First-principles data

## clean Cu(111), reaction Ru(EtCp)2 → C14H17Ru* + H* (by C-H scission; Ru(EtCp)2 = bis(ethylcyclopentadienyl)ruthenium) at a full inhibitor layer of hexanethiol (bound by HexSH → C6H13S* + ½ H2; 6.1 per nm²), less one molecule per cell,, lateral cell area: 1.48 nm²
r2SCAN+rVV10 results
remark: not checked against measurements; the inhibitors move aside, over an unknown barrier
reaction energy with the products still adsorbed, referenced to the separated reactants: 1.90 eV